{"formula": "galena (lead sulphide)", "sg": "Fm-3m", "case": "-0.5% biaxial strain in the (110) plane", "xc": "r2SCAN meta-GGA", "ρ [g cm⁻³]": 7.498, "⟨d_NN⟩ [Å]": 2.972, "shortest bond length from S to its first coordination sphere [Å]": 2.972, "largest S–ligand distance in the first coordination shell [Å]": 2.986, "lattice strain Δd/d_0 of the (110) planes [%]": 0.384, "observed": "unstrained PbS (galena, Fm-3m): density 7.597 g/cm³ (at STP)"}
{"formula": "tetrabasic lead sulfate (Pb₅SO₈)", "case": "-1% biaxial strain in the (001) plane", "xc": "DFT (PBEsol)", "largest S–ligand distance in the first coordination shell [Å]": 1.498, "lattice strain Δd/d_0 of the (001) planes [%]": 0.865}